DFT results

Ni5CuAl4 in P4/mmm / PBEsol+DMFT / max. long-lived d moment (PM state) 0.062 μB / max. instantaneous d moment 0.941 μB / quasi-particle mass in units of the bare band mass 1.204
RbCuMnTe2 in I-4m2, +2.4% uniaxial strain along [001], other dimensions held / PBEsol+DMFT / max. long-lived d moment (PM state) 4.768 μB / max. instantaneous d moment 4.793 μB
Co2ZrSi2 in I4/mmm / PBEsol+DMFT / max. long-lived d moment (PM state) 0.133 μB / max. instantaneous d moment 1.354 μB / quasi-particle mass in units of the bare band mass 1.230
HRhS2 in Pmn2_1, -1.6% biaxial strain in the (010) plane / PBEsol+DMFT / max. long-lived d moment (PM state) 0.021 μB / max. instantaneous d moment 1.171 μB
TaCoCu2Al4 in P4/mmm / PBEsol+DMFT / max. long-lived d moment (PM state) 0.360 μB / max. instantaneous d moment 1.439 μB / quasi-particle mass in units of the bare band mass 1.307
PdO2F in C222_1, on the lattice of NiO2F / PBEsol+DMFT / max. long-lived d moment (PM state) 0.535 μB / max. instantaneous d moment 1.230 μB / quasi-particle mass in units of the bare band mass 2.532
Sr2Mo2NO5 in P4/mmm / PBEsol+DMFT / max. long-lived d moment (PM state) 0.214 μB / max. instantaneous d moment 1.671 μB / quasi-particle mass in units of the bare band mass 1.259
MoPO5 in C2/c, at 6 GPa / PBEsol+DMFT / max. long-lived d moment (PM state) 0.750 μB / max. instantaneous d moment 1.675 μB / quasi-particle mass in units of the bare band mass 1.918
Ru3Co4Ga in P4/mmm / PBEsol+DMFT / max. long-lived d moment (PM state) 0.363 μB / max. instantaneous d moment 1.559 μB / quasi-particle mass in units of the bare band mass 1.536
nickel(II) titanate in R32, R32 order with 75% unlike pairs / PBEsol+DMFT / max. long-lived d moment (PM state) 1.851 μB / max. instantaneous d moment 1.894 μB
Nb3VN5 in Cm / PBEsol+DMFT / max. long-lived d moment (PM state) 0.589 μB / max. instantaneous d moment 1.797 μB / quasi-particle mass in units of the bare band mass 1.549
potassium manganese fluoride in I4/mcm, -1.5% uniaxial strain along [001] / PBEsol+DMFT (remark: not the ground state) / max. long-lived d moment (PM state) 4.909 μB / max. instantaneous d moment 4.918 μB
Zr3Co2Sn3 in P-62m / PBEsol+DMFT / max. long-lived d moment (PM state) 0.296 μB / max. instantaneous d moment 1.460 μB / quasi-particle mass in units of the bare band mass 1.282
ZrRuFeSn in F-43m / PBEsol+DMFT / max. long-lived d moment (PM state) 0.166 μB / max. instantaneous d moment 1.722 μB / quasi-particle mass in units of the bare band mass 1.469
V4CrSe4 in I4/m, on the lattice of V4CrTe4 / PBEsol+DMFT / max. long-lived d moment (PM state) 0.130 μB / max. instantaneous d moment 1.801 μB
Nb3TeS5 in P31m, on the lattice of Zr3TeS5 / PBEsol+DMFT / max. long-lived d moment (PM state) 0.300 μB / max. instantaneous d moment 1.702 μB / quasi-particle mass in units of the bare band mass 1.222
Fe2Al9 in P2_1/c / PBEsol+DMFT / max. long-lived d moment (PM state) 0.197 μB / max. instantaneous d moment 1.604 μB / quasi-particle mass in units of the bare band mass 1.166
Mo2Ag2CoAl3 in P4mm / PBEsol+DMFT / max. long-lived d moment (PM state) 0.743 μB / max. instantaneous d moment 1.852 μB / quasi-particle mass in units of the bare band mass 1.594
MnRu2Ga in R-3m, +1.5% biaxial strain in the (10-10) plane, other dimensions held / PBEsol+DMFT / max. long-lived d moment (PM state) 2.925 μB / max. instantaneous d moment 3.235 μB
BaSrCrSnO6 in F-43m / PBEsol+DMFT / max. long-lived d moment (PM state) 1.977 μB / max. instantaneous d moment 2.313 μB
TiMo3V2N6 in P3m1 / PBEsol+DMFT / max. long-lived d moment (PM state) 0.479 μB / max. instantaneous d moment 1.782 μB / quasi-particle mass in units of the bare band mass 1.371
WFePt6 in P4/mmm / PBEsol+DMFT / max. long-lived d moment (PM state) 2.802 μB / max. instantaneous d moment 2.908 μB
CrRu5Si4 in P4/mmm / PBEsol+DMFT (remark: not the ground state) / max. long-lived d moment (PM state) 1.986 μB / max. instantaneous d moment 2.768 μB / quasi-particle mass in units of the bare band mass 2.758
Y5CoHg4 in P4/mmm, at 1 GPa / PBEsol+DMFT / max. long-lived d moment (PM state) 0.721 μB / max. instantaneous d moment 1.591 μB / quasi-particle mass in units of the bare band mass 1.340
nickel diselenide in P-3m1 / PBEsol+DMFT / max. long-lived d moment (PM state) 0.073 μB / max. instantaneous d moment 1.083 μB / quasi-particle mass in units of the bare band mass 1.147
ordered W0.5Mo0.5SSe in R3m / PBEsol+DMFT / max. long-lived d moment (PM state) 0.040 μB / max. instantaneous d moment 1.742 μB
Mn2FeAl3 in P4/mmm, -1% biaxial strain in the (001) plane / PBEsol+DMFT / max. long-lived d moment (PM state) 2.113 μB / max. instantaneous d moment 2.658 μB
Zr3VS2Se6 in P3m1 / PBEsol+DMFT / max. long-lived d moment (PM state) 1.260 μB / max. instantaneous d moment 2.056 μB / quasi-particle mass in units of the bare band mass 2.175
CsCl-type TiRu, -1.5% uniaxial strain along [111] / PBEsol+DMFT / max. long-lived d moment (PM state) 0.045 μB / max. instantaneous d moment 1.556 μB / quasi-particle mass in units of the bare band mass 1.115
Pt3Pd7 in Amm2 / PBEsol+DMFT / max. long-lived d moment (PM state) 0.112 μB / max. instantaneous d moment 0.779 μB / quasi-particle mass in units of the bare band mass 1.115
Sc3CoPt2 in P4/mmm, +1.5% biaxial strain in the (001) plane, other dimensions held / PBEsol+DMFT / max. long-lived d moment (PM state) 0.547 μB / max. instantaneous d moment 1.533 μB / quasi-particle mass in units of the bare band mass 1.547
IrCo2AgAl4 in R-3m / PBEsol+DMFT / max. long-lived d moment (PM state) 0.364 μB / max. instantaneous d moment 1.363 μB / quasi-particle mass in units of the bare band mass 1.510